{"formula": "CSi3", "sg": "P3m1", "xc": "r2SCAN meta-GGA", "density [g/cc]": 2.717, "average nearest-neighbor distance ⟨d_NN⟩ [Å]": 2.026, "lattice parameter a [Å]": 3.404, "c-axis lattice parameter [Å]": 5.863, "C-site bond length averaged over the 4 nearest neighbours [Å]": 2.010}